At the PBEsol+DMFT level, TiNbV2N4 (#123) (+1% isotropic strain within the (110) plane) shows a maximum PM-phase persistent d-shell moment of 1.818 Bohr magnetons and a largest equal-time local magnetic moment of any d shell of 2.353 Bohr magnetons.

According to PBEsol+DMFT, FePSe (#14) (-1.5% [001] uniaxial strain) has a maximum PM-phase persistent d-shell moment of 0.015 Bohr magnetons and a largest equal-time local magnetic moment of any d shell of 1.588 Bohr magnetons.

According to PBEsol+DMFT, W3VS8 (#187) has a maximum PM-phase persistent d-shell moment of 0.472 Bohr magnetons, a largest equal-time local magnetic moment of any d shell of 1.815 Bohr magnetons and a quasiparticle mass enhancement of 1.430.

According to PBEsol+DMFT, FeAu9Cu2 (P4/mmm) has a maximum PM-phase persistent d-shell moment of 2.820 Bohr magnetons and a largest equal-time local magnetic moment of any d shell of 2.897 Bohr magnetons.

At the PBEsol+DMFT level, Ba2FePbS6 (#123) shows a maximum PM-phase persistent d-shell moment of 2.917 Bohr magnetons and a largest equal-time local magnetic moment of any d shell of 3.105 Bohr magnetons.

At the PBEsol+DMFT level, Ta2FeIr2NiZn2 (#115) shows a maximum PM-phase persistent d-shell moment of 0.464 Bohr magnetons, a largest equal-time local magnetic moment of any d shell of 1.768 Bohr magnetons and a quasiparticle mass enhancement of 1.312.

At the PBEsol+DMFT level, CsRbNiI5 (Imm2) shows a maximum PM-phase persistent d-shell moment of 1.187 Bohr magnetons and a largest equal-time local magnetic moment of any d shell of 1.494 Bohr magnetons.

At the PBEsol+DMFT level, Mn4CoAl5 (#123) shows a maximum PM-phase persistent d-shell moment of 2.275 Bohr magnetons and a largest equal-time local magnetic moment of any d shell of 2.771 Bohr magnetons.

According to PBEsol+DMFT, LaCo (#194) (-0.5% isotropic strain within the (0001) plane) has a maximum PM-phase persistent d-shell moment of 0.430 Bohr magnetons, a largest equal-time local magnetic moment of any d shell of 1.468 Bohr magnetons and a quasiparticle mass enhancement of 1.758.

At the PBEsol+DMFT level, CrB3 (#166) (at the lattice parameters of WB3) shows a maximum PM-phase persistent d-shell moment of 0.356 Bohr magnetons and a largest equal-time local magnetic moment of any d shell of 1.999 Bohr magnetons.

According to PBEsol+DMFT, La2Cu2O5 (#55) (+2.4% isotropic strain within the (001) plane) has a maximum PM-phase persistent d-shell moment of 0.781 Bohr magnetons and a largest equal-time local magnetic moment of any d shell of 0.921 Bohr magnetons.

At the PBEsol+DMFT level, Mn2S3 (#167) (under biaxial strain of -1.5% in the (0001) plane, other dimensions fixed) shows a maximum PM-phase persistent d-shell moment of 1.860 Bohr magnetons, a largest equal-time local magnetic moment of any d shell of 2.524 Bohr magnetons and a quasiparticle mass enhancement of 3.971.

At the PBEsol+DMFT level, Mn2CoPd (#123) shows a maximum PM-phase persistent d-shell moment of 3.681 Bohr magnetons and a largest equal-time local magnetic moment of any d shell of 3.808 Bohr magnetons.

According to PBEsol+DMFT, Fe5Si (#164) (-1% isotropic strain within the (0001) plane) has a maximum PM-phase persistent d-shell moment of 2.187 Bohr magnetons and a largest equal-time local magnetic moment of any d shell of 2.517 Bohr magnetons.

At the PBEsol+DMFT level, YFeGa (#129) shows a maximum PM-phase persistent d-shell moment of 0.505 Bohr magnetons, a largest equal-time local magnetic moment of any d shell of 1.824 Bohr magnetons and a quasiparticle mass enhancement of 1.389.

At the PBEsol+DMFT level, Ni4Zn3 (#139) shows a maximum PM-phase persistent d-shell moment of 0.143 Bohr magnetons, a largest equal-time local magnetic moment of any d shell of 0.972 Bohr magnetons and a quasiparticle mass enhancement of 1.653.

According to PBEsol+DMFT, TiPdAu (I4mm) has a maximum PM-phase persistent d-shell moment of 0.134 Bohr magnetons, a largest equal-time local magnetic moment of any d shell of 1.611 Bohr magnetons and a quasiparticle mass enhancement of 1.166.

At the PBEsol+DMFT level, V8W (I4/mmm) shows a maximum PM-phase persistent d-shell moment of 0.300 Bohr magnetons, a largest equal-time local magnetic moment of any d shell of 1.906 Bohr magnetons and a quasiparticle mass enhancement of 1.287.

At the PBEsol+DMFT level, MgMn2Hg2Te5 (#44) shows a maximum PM-phase persistent d-shell moment of 4.818 Bohr magnetons and a largest equal-time local magnetic moment of any d shell of 4.837 Bohr magnetons.

At the PBEsol+DMFT level, TiMn2Cd (P4/mmm) shows a maximum PM-phase persistent d-shell moment of 2.264 Bohr magnetons and a largest equal-time local magnetic moment of any d shell of 2.836 Bohr magnetons.

According to PBEsol+DMFT, Fe2MnPd (#225) (at a pressure of 10 GPa) has a maximum PM-phase persistent d-shell moment of 2.609 Bohr magnetons and a largest equal-time local magnetic moment of any d shell of 3.087 Bohr magnetons.

According to PBEsol+DMFT, Ni2S3 (#148) has a maximum PM-phase persistent d-shell moment of 0.195 Bohr magnetons, a largest equal-time local magnetic moment of any d shell of 1.132 Bohr magnetons and a quasiparticle mass enhancement of 1.253.

At the PBEsol+DMFT level, InCr4NiSe8 (#216) (+0.75% [001] uniaxial strain) shows a maximum PM-phase persistent d-shell moment of 3.249 Bohr magnetons and a largest equal-time local magnetic moment of any d shell of 3.463 Bohr magnetons.

According to PBEsol+DMFT, TaTiW4 (#12) has a maximum PM-phase persistent d-shell moment of 0.084 Bohr magnetons, a largest equal-time local magnetic moment of any d shell of 1.586 Bohr magnetons and a quasiparticle mass enhancement of 1.029.